First-principles data

optB86b-vdW gives SnIrSe (No. 14) a cell volume per atom of 20.5 Å³/atom.

PBE0 gives Be8CoAl8Si7N24 (No. 1) a cell volume per atom of 9.1 Å³/atom.

HSE06+D3 predicts that AgIn2SbTe2 (I-4m2) has a cell volume per atom of 32.7 Å³/atom.

r2SCAN meta-GGA gives TaNbO5 (No. 62) a cell volume per atom of 17.9 Å³/atom.

r2SCAN+rVV10 predicts that CdZn3Te4 (P-43m) has a cell volume per atom of 29.7 Å³/atom.

r2SCAN+rVV10 gives NbWSeS3 (No. 6) a cell volume per atom of 19.4 Å³/atom.

r2SCAN meta-GGA predicts that AlZr6N4 (No. 194) has a cell volume per atom of 14.8 Å³/atom.

r2SCAN+rVV10 predicts that Ca2AlO4 (No. 139) has a cell volume per atom of 11.4 Å³/atom.